Computed values

Compound; Symmetry; System; Method; Result
Sr3CaNb2O9; P21/c; -; r²SCAN; "K/G 1.90; longitudinal sound velocity 6.62 km s⁻¹; shear sound velocity 3.68 km s⁻¹; Debye velocity 4.10 km s⁻¹; Debye temperature 509 K; minimum lattice thermal conductivity 1.4 W/(m K)"
trigonal AsBaBiO6; P312, trigonal; -; HSE; theoretical band gap 3.19 eV
monoclinic CdH2O8Se2; P2_1/c, monoclinic; -; r²SCAN; "electric field gradient Vzz at Cd -2.23 ×10²¹ V/m²; asymmetry parameter of the electric field gradient at Cd 0.87"
monoclinic Cl6V2Zn; C2/m, monoclinic; -; r²SCAN+U+rVV10; "ΔE_hull 4 meV/atom; calculated density 3.28 g cm⁻³"
monoclinic C2EuKO6; C2/c, monoclinic; -; r²SCAN; "electron effective mass along b 9.3 m₀; effective mass of conduction electrons along a direction inclined 9° to the reciprocal lattice vector a* 11 m₀; conduction-band effective mass at 9° from the c axis 40 m₀"
tetragonal Pd9V2Zn; P4/mmm, tetragonal; -; r²SCAN; "shear modulus G 66.8 GPa; Young's modulus 178 GPa; Poisson ratio (ν) 0.33; calculated density 10.7 g cm⁻³; modulus of hydrostatic compression 179 GPa; universal anisotropy 1.3"
monoclinic Br6CuKTi; C2, monoclinic; -; r²SCAN+rVV10; energy offset between the first and second valence bands 0.03 eV
hexagonal CoIr2Sc3Sn3; P-62m, hexagonal; 193Ir Mössbauer spectroscopy; r²SCAN; iridium isomer shift referenced to metallic iridium 0.49 mm/s
tetragonal AlAu2Sc2; P4/mbm, tetragonal; -; r²SCAN; "electric field gradient Vzz at Sc 2.72 ×10²¹ V/m²; asymmetry parameter of the electric field gradient at Sc 0.64; size of the Sc NMR quadrupolar coupling CQ 14.4 MHz; highest zero-field quadrupole resonance frequency of the Sc nuclei 2.96 MHz; electric field gradient Vzz at Al 1.64 ×10²¹ V/m²; asymmetry parameter of the electric field gradient at Al 0.00"
C22H28N2O2S2; C2; -; r²SCAN+rVV10; cell volume per atom 9.1 Å^3/atom
monoclinic InNb2Ti2; C2/m, monoclinic; -; r²SCAN; "size of the Nb NMR quadrupolar coupling CQ 50.6 MHz; highest zero-field quadrupole resonance frequency of the Nb nuclei 8.37 MHz; electric field gradient Vzz at In 10.9 ×10²¹ V/m²; asymmetry parameter of the electric field gradient at In 0.36; size of the In NMR quadrupolar coupling CQ 203 MHz; highest zero-field quadrupole resonance frequency of the In nuclei 33.5 MHz"
monoclinic InMn2S6Tl2; C2/m, monoclinic; -; r²SCAN; "dNN(Mn–S) 2.41 angstrom; dNN(In–S) 2.62 angstrom; dNN(Tl–S) 3.13 angstrom"